Computed values

Compound & Case & Functional & Remark & Change in ionisation energy from the bare film (from the bulk band edge, mean of both faces) [eV] \\
\hline
a free-standing (112) film of 8 cation layers cut from tetragonal (P42/nmc) HfO2 & indexed on a 3.6 × 3.6 × 5.2 Å cell, with 1 HF taken up on each face per 36 Å² cell & r²SCAN+rVV10 & not checked against measurements; the bare film is only metastable; it may have no barrier to the lower form; sensitive to the arrangement of H; only metastable & 2.47 \\
free-standing (010) slab of polar orthorhombic (Pca21) ZrO2 with 6 cation layers & polar along c, each face carrying 1 HCl per 27 Å² surface cell & HSE06 on r²SCAN+rVV10 geometries & not checked against measurements; the bare film is only metastable; sensitive to the arrangement of H & 0.64 \\
isolated slab with 6 metal-atom layers built from bulk P21/c Hf0.5Zr0.5O2 in the (001) orientation & alternating planes of hafnium and zirconium, uptake of 4 H2O per 27 Å² cell on each face & one-shot HSE06 on r²SCAN+rVV10 orbitals and geometries & not checked against measurements; some molecules are loosely bound and turn easily; sensitive to the arrangement of H & -0.90 \\